First-principles data

## MgZrPdAg [F-43m], (110) surface, 13.9 Å film
TM results
remark: doubtful: it includes the strain energy of another functional's geometry
surface energy: 1.57 J/m2

## ZnSnPSb [Cc], (010) surface, 8.4 Å film
GGA-PBEsol results
surface energy: 0.61 J/m2

## W2Cr(001) surface [I4/mmm], 13.7 Å thick layer
r²SCAN results
surface energy: 4.29 J/m2

## Hf4CN(100) surface [I41md], 11.3 Å thick layer
HSE results
remark: doubtful: it includes the strain energy of another functional's geometry
surface energy: 2.43 J/m2

## Ca7Pd2Au2(010) surface [Imm2], 15.2 Å thick layer
HSE results
remark: doubtful: it includes the strain energy of another functional's geometry
surface energy: 0.70 J/m2

## NaLiZnSe2(010) surface [C2/m], 8.1 Å thick layer
HSE results
surface energy: 0.45 J/m2

## HfNb4N5(100) surface [I4/m], 14.1 Å thick layer
r²SCAN results
surface energy: 1.91 J/m2

## CoCu8(001) surface [I4/mmm], 7.1 Å thick layer
vdW-DF-C09 results
remark: doubtful: it includes the strain energy of another functional's geometry
surface energy: 2.41 J/m2

## BaPd2P4(100) surface [I4/mmm], 10.2 Å thick layer
r²SCAN+rVV10 results
remark: doubtful: it includes the strain energy of another functional's geometry
surface energy: 0.77 J/m2

## BaPdAg2 [R-3m], (10-10) surface, 8.0 Å film
GGA-PBEsol results
remark: doubtful: the cells may differ in a second way, such as a distortion that only some of them made, so their differences needn't come from the stated change
surface energy: 0.85 J/m2

## IrRh2Pt(11-20) surface [R-3m], 8.1 Å thick layer
vdW-DF-cx results
remark: doubtful: it includes the strain energy of another functional's geometry
surface energy: 3.19 J/m2

## radium fluoride (RaF2) [Fm-3m], (110) facet, 9.0 Å thick layer
PET-MAD-S 1.6+D3(BJ) (machine-learned potential) results
surface energy: 0.55 J/m2

## NbW6Mo5(001) surface [Immm], 20.1 Å thick layer
r²SCAN results
surface energy: 3.32 J/m2

## W3GaAl3Ge2(001) surface [C2], 6.7 Å thick layer
r²SCAN results
surface energy: 2.15 J/m2

## Sr3PbTe4(110) surface [P4/mmm], 16.4 Å thick layer
GGA-PBEsol results
surface energy: 0.31 J/m2

## PbSnS2 [C2/m], (010) surface, 8.2 Å film
r²SCAN results
remark: doubtful: the cells may differ in a second way, such as a distortion that only some of them made, so their differences needn't come from the stated change
surface energy: 0.15 J/m2